We ran DD-PBE0 on HSE06 geometries on the point defect Se_O in monoclinic hafnium dioxide (charge -1, spin 1/2, on the O site with 3 Hf at a mean 2.08 Å, about C1 symmetry) and found that its net spin on all the Hf atoms is 0.67 electrons, its net spin on all the O atoms is 0.32 electrons and its net spin on all the Se atoms is 0.01 electrons. We ran r2SCAN on a Ga atom (bonded to 5 O; 3.80 Å from the defect) at an O vacancy holding one H (charge +1; as H on metal; the missing O was bonded to 3 Ga; nearest metals Ga at 1.8 Å, Ga at 1.9 Å, Ga at 2.2 Å, Ga at 3.6 Å and Ga at 3.8 Å) in amorphous In-Ga mixed oxide with a molar In-to-Ga ratio of 1:5 (remark: such values missed their lab check; a learned potential made the glass) and found that its quadrupole coupling C_Q of ⁷¹Ga is -18.2 MHz and its field-gradient asymmetry η is 0.16. When the reaction O-SbCl2* + Sb(SiMe3)3 → O-SbCl(Sb(SiMe3)2)* + SiMe3Cl (ligand swap with a co-reactant; following O-H* + SbCl3 → O-SbCl2* + HCl; the grafted Sb is bonded to one O of the surface) on OH-terminated α-cristobalite SiO2(101), 4.9 single SiOH/nm² (1.63 nm² cell) is calculated with HSE06-D3(BJ)//r²SCAN+rVV10 (remark: not checked against measurements), the adsorption energy before reaction (negative if bound) is -1.32 eV, the reaction energy (from the separated reactants to the separated products) is -1.15 eV, the reaction energy (from the separated reactants to the adsorbed products, before desorption) is -1.94 eV and the desorption energy of the gaseous product is 0.79 eV. We ran optB88-vdW//rev-vdW-DF2 on CH3CH(CH3)OH* → CH3CH(CH3)O* + H* on Mo(110) precovered with 4.5 N(CH3)2/nm² (1.12 nm² cell) (remark: the same calculation in rev-vdW-DF2 missed its lab check on clean surfaces' barriers; the layer rearranges into a higher form than its reference, and a lower one may exist; any barrier to entering the layer is left out) and found that its energy of the transition state relative to the gas-phase reactant is -0.02 eV. We ran LAK on r²SCAN geometries on an O atom (neighbours Ga at 1.84 Å (which has 4 O), Ga at 1.97 Å (5 O), Zn at 2.03 Å (5 O), In at 2.64 Å (5 O); 2.25 Å from the defect) at an O vacancy (charge +2; the missing O was bonded to 1 In and 2 Ga; nearest metals Ga at 2.0 Å, In at 2.6 Å, Zn at 2.8 Å, Ga at 2.8 Å and Ga at 3.2 Å) in low-density amorphous InGaZnO4 (5.24 g/cm³) (remark: such values missed their lab check; a learned potential made the glass; includes a lasting rearrangement of the glass) and found that its quadrupole coupling C_Q of ¹⁷O is -3.11 MHz and its field-gradient asymmetry η is 0.63. When the nearest metal to an H on metal at an O vacancy holding two H (charge 0) in amorphous In-Ga mixed oxide with a molar In-to-Ga ratio of 1:1 is calculated with r²SCAN ΔSCF (remark: not checked against measurements; a learned potential made the glass; some sites include a lasting rearrangement of the glass), the core-level Ga 2p binding-energy shift (relative to its element's mean in the defect-free film, mean over 9 sites where that is Ga) is -0.11 eV, the core-level Ga 2p binding-energy shift (relative to its element's mean in the defect-free film, lowest of 9 sites where that is Ga) is -0.43 eV, the core-level Ga 2p binding-energy shift (relative to its element's mean in the defect-free film, highest of 9 sites where that is Ga) is 0.23 eV, the scatter (1σ) of the core-level Ga 2p binding-energy shift (over 9 sites where that is Ga) is 0.23 eV, the core-level Ga 2p binding-energy shift (relative to its element's mean in the defect-free film, mean over the 6 sites where it's bonded to 3 O and 1 H) is 0.01 eV and the core-level Ga 2p binding-energy shift (relative to its element's mean in the defect-free film, mean over the 3 sites where it's bonded to 4 O and 1 H) is -0.33 eV. When the reaction H2S(g) → SH* + H* (dissociative adsorption; SH goes to the Ga atom and H to the As atom) at two bonded surface atoms (bare Ga and bare As) on clean GaAs(111)A-2×2 (1.66 nm² cell) is calculated with r²SCAN+rVV10, the S-Ga distance at the transition state (a bond that the reaction forms) is 2.41 Å, the H-As distance at the transition state (a bond that the reaction forms) is 1.69 Å, the S-H distance at the transition state (a bond that the reaction breaks) is 1.86 Å and the lower bound on the transition state's imaginary frequency is 733 cm-1. When the second transition state in the aqueous cleavage of the Ti-N bond of TiF3-NH2 (a cluster model of the oxidised surface of a nitride of Ti) by H2O2 (keeping its O-O bond) (3 further explicit waters, etchant at 1 mol/L, a path on which the metal first binds the new group; at this point: 3 H transfers) is calculated with ωB97M-V/SMD//B3LYP-D4, the Ti-N Wiberg bond order (bond to the leaving group) is 0.33, the intrinsic atomic orbital charge on the central Ti is 1.58 e and the intrinsic atomic orbital charge on the leaving N is -0.79 e.